Calculated properties

HSE06 gives Cd2CuGaTe4 (I-42m) a calculated lowest direct band-gap energy E_dir of 1.321 eV.
r²SCAN gives CdHgMg2Te5Zn (Cm) (remark: without LO-TO splitting) a highest optical phonon frequency at Γ of 264 cm⁻¹.
PET-MAD-S 1.6+D3(BJ) (machine-learned potential) predicts that ordered In0.5Al0.5P (P3m1) has a lattice thermal conductivity at 300 K, averaged over x, y and z of 38.51 W/(m K), an in-plane (⊥ c) lattice thermal conductivity at 300 K of 44.77 W/(m K), a c-axis κ_lat at 300 K of 25.99 W/(m K) and a directionally averaged lattice thermal conductivity at 300 K without isotope scattering of 38.66 W/(m K).
GGA-PBEsol gives ordered MoS1.75Te0.25 (R3m) a density of states within about 0.4 eV of the Fermi energy of 0.582 states/eV per atom, a Hill-averaged shear modulus G_H of 29.62 GPa, an E_Hill of 78.05 GPa, a second-order elastic constant C11 of 101.7 GPa, a second-order elastic constant C12 of 49.20 GPa and a second-order elastic constant C13 of 50.48 GPa.